Computed values

Crystal; Space group; Case; Method; ΔHf [eV per atom]
SnAsPS; Pmn21; -; r2SCAN+rVV10; -0.21
CsSb (cesium monoantimonide); P2₁/c; -; r2SCAN+rVV10; -0.62
RbTlPbS₂; P2₁/m; -; r2SCAN+rVV10; -0.81
SmPtGe; Imm2; -; GGA-PBE; -1.09
Ca₂ThI₆; P3m1; -; r2SCAN+rVV10; -1.59
(S₄)(PF₆)₂; P1̄; -; r²SCAN; -2.11
Cs3NaTe; Pnma; no spin; GGA-PBE; -0.54
CaLaVTcO₆; Pc; -; r2SCAN+U; -2.89